{"formula": "low-cristobalite SiO2(101) with 4.9 single silanol groups per square nanometre", "case": "reaction O-Mn(EtCp)* + NH3 → O-Mn(NH2)* + EtCpH (co-reactant's ligand exchange; following O-H* + Mn(EtCp)2 → O-Mn(EtCp)* + EtCpH; the grafted Mn is bonded to one O and one OH of the surface), lateral cell area of 1.63 nm²", "xc": "HSE06-D3(BJ)//r²SCAN+rVV10", "remark": "r2SCAN+rVV10 missed its lab check on barriers; a lower path may exist; other bonds change too", "reverse reaction barrier relative to the adsorbed product state [eV]": 1.46}